Ca3SeF4 (P4/mmm), temperature: 300
functional: Boltzmann equation in PET-MAD, on a structure that the potential relaxed and DFT didn't
off-diagonal fraction κOD/κL at 300 K (phonon Boltzmann transport, MLFF): 6 %
Γ_4ph/Γ_total of heat-carrying modes (300 K, BTE, ML potential): 11 %
phonon MFP at 50% of cumulative κL at 300 K from the Boltzmann transport equation with an MLIP: 7.4 nm

LuTaO4 (C2/c), temperature: 300
functional: Boltzmann equation in PET-MAD, on a structure that the potential relaxed and DFT didn't
off-diagonal fraction κOD/κL at 300 K (phonon Boltzmann transport, MLFF): 6 %
Γ_4ph/Γ_total of heat-carrying modes (300 K, BTE, ML potential): 5 %
phonon MFP at 50% of cumulative κL at 300 K from the Boltzmann transport equation with an MLIP: 20.0 nm
MLIP lattice thermal conductivity in the a direction at 300 K from the phonon BTE: 6.60 W m⁻¹ K⁻¹
κ_lat along the b axis at 300 K from the phonon Boltzmann equation with a machine-learned potential: 3.84 W m⁻¹ K⁻¹
c-axis κ_lat at 300 K from Boltzmann transport with a machine-learned force field: 6.49 W m⁻¹ K⁻¹

In6MoO12 (R-3), temperature: 300
functional: Boltzmann equation in PET-MAD, on a structure that the potential relaxed and DFT didn't
off-diagonal fraction κOD/κL at 300 K (phonon Boltzmann transport, MLFF): 40 %
Γ_4ph/Γ_total of heat-carrying modes (300 K, BTE, ML potential): 8 %
phonon MFP at 50% of cumulative κL at 300 K from the Boltzmann transport equation with an MLIP: 6.9 nm

Li3Y2N3 (R-3m), temperature: 300
functional: Boltzmann equation in PET-MAD, on a structure that the potential relaxed and DFT didn't
off-diagonal fraction κOD/κL at 300 K (phonon Boltzmann transport, MLFF): 15 %
Γ_4ph/Γ_total of heat-carrying modes (300 K, BTE, ML potential): 17 %
phonon MFP at 50% of cumulative κL at 300 K from the Boltzmann transport equation with an MLIP: 11.3 nm

Ba2(CN2)Br2 (C2/m), temperature: 300
functional: Boltzmann equation in PET-MAD, on a structure that the potential relaxed and DFT didn't
off-diagonal fraction κOD/κL at 300 K (phonon Boltzmann transport, MLFF): 15 %
Γ_4ph/Γ_total of heat-carrying modes (300 K, BTE, ML potential): 14 %
phonon MFP at 50% of cumulative κL at 300 K from the Boltzmann transport equation with an MLIP: 23.1 nm

PbBiScS4 (Pnma), temperature: 300
functional: Boltzmann equation in PET-OMAD, on a structure that the potential relaxed and DFT didn't
off-diagonal fraction κOD/κL at 300 K (phonon Boltzmann transport, MLFF): 29 %
Γ_4ph/Γ_total of heat-carrying modes (300 K, BTE, ML potential): 12 %
phonon MFP at 50% of cumulative κL at 300 K from the Boltzmann transport equation with an MLIP: 6.7 nm

SrHfO3 (Pnma), temperature: 300
functional: Boltzmann equation in PET-MAD, on a structure that the potential relaxed and DFT didn't
off-diagonal fraction κOD/κL at 300 K (phonon Boltzmann transport, MLFF): 12 %
Γ_4ph/Γ_total of heat-carrying modes (300 K, BTE, ML potential): 9 %
phonon MFP at 50% of cumulative κL at 300 K from the Boltzmann transport equation with an MLIP: 8.6 nm

Li2GeTeO6 (R3), temperature: 300
functional: Boltzmann equation in PET-MAD, on a structure that the potential relaxed and DFT didn't
off-diagonal fraction κOD/κL at 300 K (phonon Boltzmann transport, MLFF): 5 %
Γ_4ph/Γ_total of heat-carrying modes (300 K, BTE, ML potential): 9 %
phonon MFP at 50% of cumulative κL at 300 K from the Boltzmann transport equation with an MLIP: 29.8 nm

marcasite-type OsP2, temperature: 300, grain: 50
functional: Boltzmann equation in PET-MAD, on a structure that the potential relaxed and DFT didn't
off-diagonal fraction κOD/κL at 300 K (phonon Boltzmann transport, MLFF): 0.0 %
Γ_4ph/Γ_total of heat-carrying modes (300 K, BTE, ML potential): 2 %
phonon MFP at 50% of cumulative κL at 300 K from the Boltzmann transport equation with an MLIP: 174.9 nm
direction-averaged κL for 50 nm grains at 300 K from the phonon BTE with an MLIP: 11.85 W m⁻¹ K⁻¹

half-Heusler TaRuSb, temperature: 300
functional: Boltzmann equation in PET-OMAD, on a structure that the potential relaxed and DFT didn't
off-diagonal fraction κOD/κL at 300 K (phonon Boltzmann transport, MLFF): 0.0 %
Γ_4ph/Γ_total of heat-carrying modes (300 K, BTE, ML potential): 3 %
phonon MFP at 50% of cumulative κL at 300 K from the Boltzmann transport equation with an MLIP: 52.2 nm

AgCu2PSe4 (Pmn21), temperature: 300
functional: Boltzmann equation in PET-MAD, on a structure that the potential relaxed and DFT didn't
off-diagonal fraction κOD/κL at 300 K (phonon Boltzmann transport, MLFF): 25 %
Γ_4ph/Γ_total of heat-carrying modes (300 K, BTE, ML potential): 21 %
phonon MFP at 50% of cumulative κL at 300 K from the Boltzmann transport equation with an MLIP: 14.6 nm

CaSn(BO3)2 (R-3), temperature: 300
functional: Boltzmann equation in PET-MAD, on a structure that the potential relaxed and DFT didn't
off-diagonal fraction κOD/κL at 300 K (phonon Boltzmann transport, MLFF): 3 %
Γ_4ph/Γ_total of heat-carrying modes (300 K, BTE, ML potential): 5 %
phonon MFP at 50% of cumulative κL at 300 K from the Boltzmann transport equation with an MLIP: 47.6 nm

SrI2 (Pbcn), temperature: 300
functional: Boltzmann equation in PET-MAD, on a structure that the potential relaxed and DFT didn't
off-diagonal fraction κOD/κL at 300 K (phonon Boltzmann transport, MLFF): 27 %
Γ_4ph/Γ_total of heat-carrying modes (300 K, BTE, ML potential): 23 %
phonon MFP at 50% of cumulative κL at 300 K from the Boltzmann transport equation with an MLIP: 2.6 nm

Th2N2Se (P-3m1), temperature: 300
functional: Boltzmann equation in PET-MAD, on a structure that the potential relaxed and DFT didn't
off-diagonal fraction κOD/κL at 300 K (phonon Boltzmann transport, MLFF): 1 %
Γ_4ph/Γ_total of heat-carrying modes (300 K, BTE, ML potential): 4 %
phonon MFP at 50% of cumulative κL at 300 K from the Boltzmann transport equation with an MLIP: 36.7 nm

LiCaCl3 (C2/m), temperature: 300
functional: Boltzmann equation in PET-MAD, on a structure that the potential relaxed and DFT didn't
off-diagonal fraction κOD/κL at 300 K (phonon Boltzmann transport, MLFF): 15 %
Γ_4ph/Γ_total of heat-carrying modes (300 K, BTE, ML potential): 23 %
phonon MFP at 50% of cumulative κL at 300 K from the Boltzmann transport equation with an MLIP: 6.0 nm

LaCo3O6 (Cmcm), temperature: 300
functional: Boltzmann equation in PET-MAD, on a structure that the potential relaxed and DFT didn't
off-diagonal fraction κOD/κL at 300 K (phonon Boltzmann transport, MLFF): 1 %
Γ_4ph/Γ_total of heat-carrying modes (300 K, BTE, ML potential): 3 %
phonon MFP at 50% of cumulative κL at 300 K from the Boltzmann transport equation with an MLIP: 32.0 nm

Cs2Se (Pnma), temperature: 300
functional: Boltzmann equation in PET-MAD, on a structure that the potential relaxed and DFT didn't
off-diagonal fraction κOD/κL at 300 K (phonon Boltzmann transport, MLFF): 30 %
Γ_4ph/Γ_total of heat-carrying modes (300 K, BTE, ML potential): 21 %
phonon MFP at 50% of cumulative κL at 300 K from the Boltzmann transport equation with an MLIP: 3.6 nm

AuScS2 (R-3m), temperature: 300
functional: Boltzmann equation in PET-MAD, on a structure that the potential relaxed and DFT didn't
off-diagonal fraction κOD/κL at 300 K (phonon Boltzmann transport, MLFF): 1 %
Γ_4ph/Γ_total of heat-carrying modes (300 K, BTE, ML potential): 12 %
phonon MFP at 50% of cumulative κL at 300 K from the Boltzmann transport equation with an MLIP: 36.9 nm

Cs3Li3Sb2 (R-3m), temperature: 300
functional: Boltzmann equation in PET-OMAD, on a structure that the potential relaxed and DFT didn't
off-diagonal fraction κOD/κL at 300 K (phonon Boltzmann transport, MLFF): 21 %
Γ_4ph/Γ_total of heat-carrying modes (300 K, BTE, ML potential): 20 %
phonon MFP at 50% of cumulative κL at 300 K from the Boltzmann transport equation with an MLIP: 2.5 nm

LuBiO4 (Cmmm), temperature: 300
functional: Boltzmann equation in PET-MAD, on a structure that the potential relaxed and DFT didn't
off-diagonal fraction κOD/κL at 300 K (phonon Boltzmann transport, MLFF): 1 %
Γ_4ph/Γ_total of heat-carrying modes (300 K, BTE, ML potential): 7 %
phonon MFP at 50% of cumulative κL at 300 K from the Boltzmann transport equation with an MLIP: 49.1 nm

PbTeS3 (P213), temperature: 300
functional: Boltzmann equation in PET-MAD, on a structure that the potential relaxed and DFT didn't
off-diagonal fraction κOD/κL at 300 K (phonon Boltzmann transport, MLFF): 29 %
Γ_4ph/Γ_total of heat-carrying modes (300 K, BTE, ML potential): 11 %
phonon MFP at 50% of cumulative κL at 300 K from the Boltzmann transport equation with an MLIP: 9.6 nm

Li6MgTiN4 (I-4), temperature: 300
functional: Boltzmann equation in PET-MAD, on a structure that the potential relaxed and DFT didn't
off-diagonal fraction κOD/κL at 300 K (phonon Boltzmann transport, MLFF): 15 %
Γ_4ph/Γ_total of heat-carrying modes (300 K, BTE, ML potential): 14 %
phonon MFP at 50% of cumulative κL at 300 K from the Boltzmann transport equation with an MLIP: 10.7 nm

LiBaLuO3 (Cmcm), temperature: 300
functional: Boltzmann equation in PET-MAD, on a structure that the potential relaxed and DFT didn't
off-diagonal fraction κOD/κL at 300 K (phonon Boltzmann transport, MLFF): 7 %
Γ_4ph/Γ_total of heat-carrying modes (300 K, BTE, ML potential): 8 %
phonon MFP at 50% of cumulative κL at 300 K from the Boltzmann transport equation with an MLIP: 12.3 nm

Cs2Zn10P3I13 (Cm), temperature: 300
functional: Boltzmann equation in PET-MAD, on a structure that the potential relaxed and DFT didn't
off-diagonal fraction κOD/κL at 300 K (phonon Boltzmann transport, MLFF): 43 %
Γ_4ph/Γ_total of heat-carrying modes (300 K, BTE, ML potential): 20 %
phonon MFP at 50% of cumulative κL at 300 K from the Boltzmann transport equation with an MLIP: 8.9 nm